{"formula": "As dangling bond (backed by one As, one Ga and one In) with Se in place of the As near the interface of Al₂O₃ on As-terminated In₀.₅Ga₀.₅As(001)", "case": "at a depth of 0.9 Å in In₀.₅Ga₀.₅As, measured from interface 1 between its upper As-terminated (001) face and Al₂O₃", "xc": "HISS", "remark": "one site in one model; one charge is only metastable; the same calculation in HSE06 missed its lab check", "transition level above valence band of In0.5Ga0.5As (0/-1) [eV]": 0.94}
{"formula": "shorted capacitor of wurtzite AlN (0001) on Pt(111) and under Ti-ended TiN(111)", "case": "8 cation planes thick, fcc Pt and rock-salt TiN strained to fit the film, abrupt single-domain model, polarized toward the top interface", "xc": "TASK on r2SCAN+rVV10 geometries", "remark": "not checked against measurements; an electrode reconstructed", "out-of-plane electric field in the film (negative if it opposes the polarization) [MV/cm]": -5.6}
{"formula": "wurtzite gallium mononitride", "case": "(As_{N} + As_{N}) complex, charge +1, spin 1/2, about Cs symmetry, nucleus: As with 4 Ga at 2.28 to 2.34 Å, part of the defect and with the most spin, mean of 2 alike", "xc": "r2SCAN on HSE06 geometries", "remark": "the isotropic part lacks core polarization; in a test radical the isotropic part was over 25% off the all-electron value", "isotropic ⁷⁵As hyperfine coupling a [MHz]": 150, "axial ⁷⁵As hyperfine coupling b (A∥ = a + 2b) [MHz]": 111}
{"formula": "glassy In₂O₃", "case": "In atom (neighbours O at 2.05, 2.06, 2.19 and 2.48 Å; H at 1.82 Å; nearest metal In at 3.14 Å; 1.82 Å from the defect) at an O vacancy holding two H (charge +2; as one H on metal and a hydroxyl; the missing O was bonded to 4 In; nearest metals In at 2.0 Å, In at 2.3 Å, In at 2.4 Å, In at 2.9 Å and In at 4.0 Å)", "xc": "HSE06 on r2SCAN geometries", "remark": "such values missed their lab check, which had only other elements; a learned potential made the glass", "quadrupole coupling C_Q of ¹¹⁵In [MHz]": -299, "field-gradient asymmetry η": 0.47}
{"formula": "Ti₅Si₃ (pentatitanium trisilicide)", "sg": "P6₃/mcm", "case": "F bound to the Si vacancy", "xc": "PBEsol on rescaled r2SCAN geometries", "remark": "not checked against measurements", "log10 of the vacancies per host atom needed to trap half of the F (100 °C)": -3.7, "log10 of the vacancies per host atom needed to trap half of the F (400 °C)": -2.5, "log10 of the vacancies per host atom needed to trap half of the F (800 °C)": -2.0}
{"formula": "AlSb", "sg": "F-43m", "case": "Sb on Al's site at the Al core of the 30° Shockley partial, Burgers vector 1/6⟨112⟩, line along ⟨110⟩, glide plane (111), core structure: glide set, with its core atoms paired along the line, one defect per 17.5 Å of line", "xc": "DFT (r2SCAN)", "remark": "not checked against measurements; includes the potential of a charged line, which depends on the cell", "transition level above the bulk valence band (+2/+1, at the core) [eV]": 0.64}
{"formula": "clean InN (11-20) facet", "case": "reaction GeH4(g) → GeH3* + H* (dissociative adsorption; GeH3 goes to the N atom and H to the In atom) at two bonded surface atoms (bare In and bare N), 1.40 nm² surface cell", "xc": "rev-vdW-DF2//r2SCAN+rVV10", "remark": "r2SCAN+rVV10 missed its lab check on barriers", "activation barrier (from the adsorbed state) [eV]": 0.65, "transition-state energy (relative to the separated reactants) [eV]": 0.26, "reverse barrier [eV]": 1.58, "overall barrier (largest rise from any state to a later one) [eV]": 0.65}
{"formula": "zinc-blende ZnSe", "sg": "F-43m", "case": "In on Zn's site next to a vacancy of Zn, charge -1, atom: In with 4 Se at 2.53 to 2.62 Å, part of the defect", "xc": "DFT (r2SCAN)", "Bader charge of In (ground state) [e]": 1.11}
{"formula": "water-solvated [Fe(C₂H₃O₂)₃(H₂O)₃] complex", "case": "octahedral, sextet, ligand bound by 3 carboxyl O; ligand, in any protonation state: acetate", "xc": "B3LYP-D4/C-PCM with no outer waters", "shortest bond length from Fe to the ligand's carboxyl O [Å]": 1.972, "longest bond length from Fe to the ligand's carboxyl O [Å]": 1.993, "shortest bond length from Fe to water [Å]": 2.092, "longest bond length from Fe to water [Å]": 2.122}
{"formula": "zincblende gallium monoarsenide", "sg": "F-43m", "case": "(Sn_{Ga} + Va_{Ga}) complex, μ_tot(q = 0) = 2 μB, μ_tot(q = -1) = 1 μB", "xc": "DD-r2SCAN", "remark": "the carrier changes its orbital on the way; such barriers missed their lab check, and real ones can be far lower", "Marcus capture barrier (electron capture at charge 0) [eV]": 1.61, "Marcus capture barrier (hole capture at charge -1) [eV]": 0.09}
{"formula": "first-order saddle point on the gas-phase ligand-exchange pathway from HfI₄ + GeH₄ to HfHI₃ + GeH₃I", "case": "singlet pathway", "xc": "ωB97X-D3(BJ)", "Ge-I distance (forming bond) [Å]": 2.71, "Ge-I Mayer bond order (forming bond)": 0.67}
{"formula": "alpha-tin(II) oxide", "sg": "P4/nmm", "case": "(F_{O} + Hᵢ) complex, charge +2, C1 symmetry, local vibrational mode: the highest of 3, mainly a stretch of O-H", "xc": "RPBE at r2SCAN's lattice", "harmonic wavenumber (72-site cell, one k-point) [cm-1]": 3268}
{"formula": "Si(111), with one OH on each top Si atom", "case": "etch step (*Si)3Si(OH) + HCl(g) → (*Si)2SiCl(OH) + *SiH (HCl breaking the Si-Si back bond), 1.15 nm² cell", "xc": "HSE06-D3(BJ)//r2SCAN+rVV10 with a CCSD(T) cluster correction", "remark": "r2SCAN+rVV10 missed its lab check on barriers; a higher saddle may lie on the way; a lower path may exist; the saddle covers only a later part of the step", "activation barrier (from the adsorbed state) [eV]": 1.68, "transition-state energy (relative to the separated reactants) [eV]": 1.36}
{"formula": "aqueous [Sc(C6H6O7)(H2O)4]⁺", "case": "distorted pentagonal bipyramidal, singlet, ligand bound by 1 alcohol OH and 2 carboxyl O, protonated at carboxyl O and coordinated alcohol O; ligand, in any protonation state: citrate", "xc": "ωB97M-V/SMD//B3LYP-D4 with no outer waters", "intrinsic atomic orbital charge on Sc [e]": 1.43, "intrinsic atomic orbital charge on the citrate ligand [e]": -1.18, "mean intrinsic atomic orbital charge per water ligand [e]": 0.19, "intrinsic atomic orbital charge on the most positive H [e]": 0.442}
{"formula": "GeSe with an amorphous structure", "case": "reaction Ge-Ge + H2 → Ge-H + H-Ge of one molecule with one Ge-Ge bond, reactant complex, at a typical 2.55 Å Ge–Ge bond, attacked Ge bonded to 2 Se and 2 Ge, leaving Ge to 3 Se and 1 Ge at 105°, 115° and 132° to the bond", "xc": "r2SCAN+rVV10", "remark": "a learned potential made the glass", "Bader charge of the attacked Ge [e]": 0.55, "Bader charge of the leaving Ge [e]": 0.76, "Bader charge of the molecule's attacking H [e]": -0.01, "Bader charge of the transferred H [e]": -0.04}
{"formula": "uncovered (111) face of silver", "case": "C atom (in C2H6Al; bonded to 3 H and Al; one of 2 alike) of the adsorbed product of the step AlMe3 → AlMe2* + Me*, at a coverage of 0.87/nm²", "xc": "PBEsol ΔSCF on r2SCAN+rVV10 geometries", "remark": "its lab check passed, but had no case like this; the product may have lower forms", "core-level C 1s binding energy (from the Fermi level, calibrated to one measured line) [eV]": 283.25}